With PBEsol, we obtain for intermetallic TiV$_2$Co$_6$Sn$_3$ in Immm (at a pressure of 8 GPa) a lowest optical phonon at the zone centre (negative if imaginary) of 86.18 cm⁻¹.
With HSE06, we obtain for intermetallic Y$_2$Au$_2$Al in Cmmm (remark: without LO-TO splitting) a top optical phonon of 278 cm⁻¹.
With Tersoff (force field), we obtain for zinc oxide (ZnO) ((10$\bar{1}$0) in-plane biaxial strain of -2.25%) an energy relative to the unstrained cell of 6.068 meV/atom and a mean in-plane stress, positive in tension of -3.263 GPa.
Calculations on B2 CoGa with optB88-vdW (remark: without LO-TO splitting) yield a top optical phonon of 224 cm⁻¹.
With PET-OMAD-S (machine-learned potential), we obtain for AlAs$_2$Sb in Cm a shear modulus (Hill average) of 33.60 GPa, a Young's modulus (Hill average) of 85.49 GPa, a Poisson's ratio (Hill average) of 0.272, a longitudinal speed of sound in a polycrystal of 4.375 km/s, a transverse speed of sound in a polycrystal of 2.448 km/s and an elastic Debye temperature of 289.1 K.
With vdW-DF-cx, we obtain for ordered Mg$_{0.25}$Zn$_{0.75}$O in Cmmm a volume of 10 Å³ per atom.
With rVV10, we obtain for tin platinum sulfide (SnPt$_3$S$_8$) in C2/m a volume of 20 Å³ per atom.
With PBEsol, we obtain for Rb3Br2Cl in Cmcm a volume of 38 Å³ per atom.
With PET-OMat-S (machine-learned potential), we obtain for intermetallic WCu$_4$ in R$\bar{3}$m a volume of 13 Å³ per atom.
With PET-OMAD-S (machine-learned potential), we obtain for SnSi3 in Cmcm (remark: without LO-TO splitting) a top optical phonon of 461 cm⁻¹.
With HSE06, we obtain for B20 CoSi in P2$_1$3 (+2.4% [110] uniaxial strain, lateral dimensions fixed) a calculated band gap of 0.0 eV.
Calculations on zinc-blende BeS in F-43m (-1% biaxial strain in the (110) plane) with PBEsol yield a lowest optical phonon at the zone centre (negative if imaginary) of 581.5 cm⁻¹, a mean lattice thermal conductivity at 300 K of 201.2 W/(m K) and a mean lattice thermal conductivity at 300 K with a single isotope of each element of 225.6 W/(m K).